Calculated properties

Within SevenNet-l3i5+D3(BJ) (machine-learned potential), a neutral Al-on-Ga antisite (site 1 of 6) in Ga6AlAs7 (space group Cm) (42-atom cell, from the pure elements) is found to have a ΔEf of -0.26 eV.
Within PET-MAD-S 1.6 (machine-learned potential), the (0001) surface plane of trigonal Ge1 Si1 Ta1 (space group P3212) (11.2 Å thick film) is found to have a surface energy per unit area of 1.97 J m⁻².
Within DFT (PBE), the (100) surface plane of tetragonal Al4 La1 (space group I4/mmm) (6.5 Å thick film) is found to have a work function φ of 3.92 eV.
The (100) surface plane of tetragonal perovskite SrHfO3 (5.8 Å thick film) was studied in DFT (PBE), where its IP equals 5.30 eV.
Within PET-OMat-S (machine-learned potential), TiMoWNiGe8 (space group Pm) is found to have a shear modulus (VRH average) of 65.06 GPa, an E_Hill of 163.3 GPa, an ω_max(Γ) of the simulation cell of 294.2 cm-1, a TiMo2NiGe8–TiW2NiGe8 mixing energy (Pm endmembers as reference) of 0.930 meV/atom, a Poisson's ratio from the Hill-averaged bulk and shear moduli of 0.255 and a longitudinal sound speed in the polycrystalline material of 4.904 km s⁻¹.
The (100) surface plane of tetragonal Bi1 In1 (space group P4/nmm) (12.2 Å thick film) was studied in DFT (PBEsol), where its work function φ equals 4.14 eV.
Within rev-vdW-DF2, trigonal Hf2 S3 Se3 Zr1 (space group P3m1) is found to have a theoretical E_gap (HOMO-LUMO) of 0.084 eV.
Within DFT (PBEsol), rhombohedral C1 Ge1 Pb1 Sn1 (space group R3m) is found to have a V/N of 23.4 Å³ per atom.
Within DFT (LDA), neutral antisite Al on the Sb sublattice in B3 AlSb (periodic cell with 32 atoms) is found to have an average outward breathing displacement of the defect's nearest neighbours of -0.099 Å and a maximum atomic displacement in the host lattice of 0.099 Å.
Within DFT (PBEsol), the (010) surface plane of orthorhombic Pd1 Pt1 Si2 (space group Pmc21) (6.0 Å thick film) is found to have a density of electronic states g(E) within roughly 0.2 eV on either side of the Fermi level of 0.515 states/eV per atom.
monoclinic Ge1 Si1 Ti1 (space group C2/c) was studied in DFT (PBEsol), where its closest atom–atom distance equals 2.553 Å.
Within HSE06@PBE, a neutral S vacancy (3-fold site) in tetragonal Ge1 Hf1 S8 Zr2 (space group P-42m) (periodic cell with 24 atoms) is found to have a theoretical largest gap near EF of 1.756 eV and a theoretical E_gap (HOMO-LUMO) of 1.756 eV.
Within DFT (PBEsol), the (110) surface plane of cubic Ni1 Si1 V1 (space group F-43m) (7.7 Å thick film) (remark: doubtful: the gap is so narrow that the bands may be crossed or inverted) is found to have a theoretical energy band gap of 0.02 eV.
A sheet of MgCdI4 (space group C2/m) (2 layers) was studied in DFT (LDA), where its IP equals 6.55 eV.
Within DFT (r2SCAN), ZrTa5C6 (space group P-3m1) is found to have a length of lattice vector a of 3.180 Å and a c-axis length of 15.61 Å.
monoclinic As2 Ga3 O12 P1 (space group C2) was studied in MACE-MPA-0 (machine-learned potential), where its shear modulus (VRH average) equals 23.80 GPa, its E_Hill equals 55.96 GPa, its ω_max(Γ) of the simulation cell equals 1081 cm-1, its GaPO4–GaAsO4 mixing energy (P3121 endmembers as reference) equals 1.075 meV/atom, its Poisson's ratio from the Hill-averaged bulk and shear moduli equals 0.176 and its longitudinal sound speed in the polycrystalline material equals 4.062 km s⁻¹.
Within DFT (PBEsol), the (001) surface of PdNiSi2 (space group P21/m) (5.9 Å film) is found to have a theoretical energy band gap of 0.00 eV.
Within DFT (PBEsol), a slab cut parallel to the (110) plane of Co1 Si2 (≈8 Å thick, Si → Cu substitution at the outermost Si sites) is found to have a density of electronic states g(E) within roughly 0.2 eV on either side of the Fermi level of 0.735 states/eV per atom, a spin polarisation near the Fermi level of -10.29 % and a maximum local spin moment of 0.415 Bohr magnetons.
Within PBE+D4, the (100) surface plane of θ-Al2O3 (11.5 Å thick film) is found to have an IP of 6.92 eV.
Within HSE06@PBE, the (11-20) surface plane of rhombohedral ordered Sn0.25Si0.75 (space group R3m) (H-passivated thin film, t = 6.1 Å) is found to have a theoretical energy band gap of 2.07 eV.
Within DFT (PBE), a sheet of Bi6TeS5Se3 is found to have an E_form of -0.36 eV atom⁻¹.
The (100) surface plane of B27 TiSi (12.9 Å thick film) was studied in DFT (PBE), where its work function φ equals 2.93 eV.
The (100) surface plane of orthorhombic Ru1 Se1 Te1 (space group Pmn21) (7.9 Å thick film) was studied in hybrid DFT (HSE06) (remark: doubtful: the step to a band edge, which was taken from another method's bands, may not hold here), where its electron affinity equals 4.63 eV.
A Hg-for-Ga substitution (site 1 of 4) in orthorhombic As1 Ga6 Sb5 (space group Pmm2) (1 out of 12) was studied in DFT (PBEsol), where its substitution energy E_sub equals 0.76 eV.
The (11-20) surface plane of CuPt-ordered Ga0.5Al0.5As (8.1 Å thick film) was studied in DFT (PBE), where its theoretical energy band gap equals 1.13 eV.
A two-dimensional crystal of Al1 Ga4 In1 Se6 was studied in PBE+D3 (remark: doubtful: it includes the strain energy of another functional's geometry), where its mixing energy relative to isostructural AlGa5Se6 and AlIn5Se6 sheets equals 4.309 meV/atom.
Within DFT (r2SCAN), orthorhombic C1 N2 Ta3 (space group Amm2) is found to have a density of electronic states g(E) within roughly 0.4 eV on either side of the Fermi level of 0.209 states/eV per atom.
The (11-20) surface plane of 2H-GaP (5.7 Å thick film) was studied in DFT (PBEsol), where its surface energy per unit area equals 0.83 J m⁻². When GaP (F-43m) is measured, the surface energy is 0.94 J/m² ((110) face, fracture energy, fracture experiments).
Within r2SCAN+SOC, monoclinic C6 Ge1 Pb1 Si6 Sn2 (space group Pm) is found to have a density of electronic states g(E) within roughly 0.4 eV on either side of the Fermi level of 0.151 states/eV per atom.
Within DFT (LDA), a Fe-for-Mo substitution (next to 3 S, 2 Se and 1 Te) in a sheet of ordered MoSSe0.5Te0.5 (Fe doping level: 25%) is found to have a theoretical E_gap (HOMO-LUMO) of 0.000 eV.
Within DFT (PBEsol), the (11-20) surface plane of trigonal Ge2 Sn1 (space group P-3m1) (H-passivated thin film, t = 6.3 Å) is found to have a theoretical lowest direct band-gap energy E_dir of 1.383 eV.
The (0001) surface of Rh2O3 (space group R-3c) (6.9 Å film) was studied in DFT (PBE), where its IP equals 4.86 eV.